First-principles data

| Compound | Case | Method | Remark | Result |
|---|---|---|---|---|
| Pca2₁ Hf0.5Zr0.5O2 with 3.12% Ba on cation sites, compensated by vacancies on 1.56% of O sites | film orientation (001), biaxial strain +2%, one Zr16Hf15BaO63 SQS, switching path: uniform, polar ↔ spacer layer swap | DFT-PBEsol | not checked against measurements | energy barrier for polarization reversal 19.4 meV per formula unit; energy of the switched state relative to the initial state, with the dopant sites unchanged 16.2 meV per formula unit; P_s along c (ΔP/2) 42.1 μC cm⁻² |
| a-InGaZnO4 (6.9 OH/nm²) | band of the Ga-O stretch of OH bonded to Ga (the higher in wavenumber of 2 such; one mode per cell) at the reacting site before the step O-H* + O-ZnEt* → (O)2Zn* + C2H6 (earlier: ZnEt2 binds at O-H and loses Et as C2H6), 1.2 nm² surface cell | DFT-PBEsol | not checked against measurements; one small patch, and a learned potential made the glass | IR intensity per cell with the field normal to the surface 8.9 km/mol |